In4Sb2S9 (space group #165), hole carriers; r²SCAN + SOC (remark: The undoped crystal's own electrons and holes change the coefficient by 10 μV/K or more up to 10¹⁸ per cm³ at 900 K, and the second set's often at heavier doping and lower temperature too. Those values hang on the gap, and on giving electrons and holes the same relaxation time. r2SCAN usually makes a gap too narrow. HSE06 gives these bands a gap of 1.43 eV); Seebeck coefficient S at T = 300 K and doping concentration 1e+18 cm⁻³ 668 μV/K; Seebeck coefficient S at T = 300 K and doping concentration 1e+19 cm⁻³ 470 μV/K; Seebeck coefficient S at T = 300 K and doping concentration 1e+20 cm⁻³ 270 μV/K; Seebeck coefficient S at T = 300 K and doping concentration 1e+21 cm⁻³ 68 μV/K